{"formula": "Ag substituting for one Mo atom at a depth of 0.7 Å in Mo(111)", "xc": "rev-vdW-DF2", "height of the silver atom over the uppermost atoms of the pristine surface [Å]": -0.46, "off-center displacement of Ag [Å]": 0.26, "shortest d(Ag–Mo) [Å]": 2.74, "partial charge on Ag from Bader analysis [e]": -0.61, "largest atomic displacement in the host lattice [Å]": 0.13}